formula	symmetry	case	functional	remark	surface energy [J/m²]
(112̄0)-oriented BiNbLi₂O₆ surface	R3̄	t_film = 7.8 Å	DFT (PBEsol)	-	1.09
(010)-oriented ordered TaMoAs₀.₅P₁.₅ surface	Cm	t_film = 8.3 Å	DFT (PBEsol)	-	2.65
(100)-oriented Ni₂CoSi₆ surface	I4/mmm	t_film = 5.7 Å	DFT (PBE)	-	1.49
orthorhombic PtSi	Pnma	(001) surface, 6.0 Å film	PET-OMat-S (machine-learned potential)	-	1.24
(112̄0)-oriented In₄NP₃ surface	R3m	t_film = 8.1 Å	DFT (PBE)	-	0.45
(100)-oriented Co₂YGe₂ surface	I4/mmm	t_film = 5.9 Å	DFT (PBE)	doubtful: it includes the strain energy of another functional's geometry	1.82
(010)-oriented ordered W₀.₅Mo₀.₅Ge₀.₅Si₁.₅ surface	Amm2	t_film = 9.1 Å	PET-MAD-S 1.6 (machine-learned potential)	-	2.02
(101̄0)-oriented PbGaY surface	P6̄2m	t_film = 13.3 Å	DFT (PBEsol)	-	0.86
(101)-oriented defect stannite zinc indium selenide surface	-	t_film = 5.2 Å	MACE-MPA-0 (machine-learned potential)	-	0.33
HfTi2N3	P-3m1	(10-10) surface, 7.9 Å film	PET-OMat-S (machine-learned potential)	-	2.47
NiAs-type CrSb	P63/mmc	(10-10) surface, 13.7 Å film	DFT (PBEsol)	-	1.17
(112̄0)-oriented wurtzite aluminium nitride surface	P6₃mc	t_film = 7.8 Å	r2SCAN+D4	-	2.73
(112̄0)-oriented BAlAsSb surface	P3m1	t_film = 7.5 Å	DFT (PBEsol)	-	0.16
(112̄0)-oriented trigonal lithium metaniobate surface	-	t_film = 10.4 Å	PW91	doubtful: it includes the strain energy of another functional's geometry	0.94
delafossite AgRhO2	R-3m	(11-20) surface, 7.8 Å film	DFT (PBE)	-	1.21
(101̄0)-oriented TaTiC₂ surface	R3̄m	t_film = 5.4 Å	DFT (PBEsol)	-	4.20